Simulation summary

| formula | system | functional | remark | work function [eV] |
|---|---|---|---|---|
| niobium tungsten telluride NbWTe4 | 2D sheet | DFT-r2SCAN | - | 5.04 |
| PtTiSTe$_{3}$ | two-dimensional structure, +0.75% biaxial strain in its plane | DFT-PBEsol | doubtful | 4.42 |
| MoS2 | sheet | DFT-PBE | doubtful | 5.71 |
| CrAsSe$_{4}$ | two-dimensional structure, -1.5% biaxial strain in its plane | DFT-PBEsol | - | 5.34 |
| CuSnO$_{2}$ | two-dimensional structure | DFT-PBE | - | 4.96 |
| Pt2STe | sheet | DFT-PBEsol | doubtful | 4.62 |
| ZrVSe$_{4}$ | two-dimensional structure, +1.2% biaxial strain in its plane | revPBE | - | 5.55 |
| ordered Hf$_{0.5}$Zr$_{0.5}$BiBr | two-dimensional structure, +1% biaxial strain in its plane | DFT-r2SCAN | - | 4.37 |
| VTiS$_{4}$ | two-dimensional structure | DFT-PBEsol | - | 5.73 |
| MoTaS$_{4}$ | two-dimensional structure, +0.5% uniaxial strain in its plane, at right angles to a shortest lattice vector | DFT-PBEsol | - | 5.98 |
| YLaTe$_{6}$ | two-dimensional structure, +3% biaxial strain in its plane | rSCAN | - | 5.37 |
| C (carbon) | two-dimensional structure | DFT-PBE | doubtful | 4.25 |